[r2SCAN] ScGa3O6 (space group No. 146), constrained to the Ga3AlO6 lattice: mean electron mass = 0.37 electron masses
[WC] Y2ScGaN4 (space group R-3m): mean electron mass = 0.32 electron masses
[GLLB-SC] trirutile Ta2MgO6 (remark: doubtful: the k-points may have missed a band edge, or a crossing of bands): mean electron mass = 1.66 electron masses
[PBE] BaHI (space group No. 129): mean electron mass = 0.46 electron masses
[LDA] MgSiP2 (space group No. 33): mean electron mass = 0.52 electron masses
[PBEsol] Ruddlesden–Popper Zr2Ba3O7: mean electron mass = 0.51 electron masses
[GLLB-SC] ordered Na0.5Li1.5CO3 (space group No. 12), external pressure of 12 GPa: mean electron mass = 2.07 electron masses
[PBE] V3Bi3N8 (space group No. 6), +1.2% [100] uniaxial strain: mean electron mass = 0.74 electron masses